First-principles data

DFT (PBEsol) run on TiRh5 (space group No. 65), +1% [001] uniaxial strain (remark: without LO-TO splitting) finished: highest zone-center phonon frequency = 260 cm-1